Calculations on the gas-phase dissociative electron attachment e⁻ + LaH(OEt)2 → LaH(OEt)⁻ + OEt with CCSD(T)//ωB97X-D3(BJ) (remark: not checked against measurements; spin-contaminated; a structure keeps a stray imaginary mode) yield a thermochemical threshold energy at 0 K of 4.02 eV.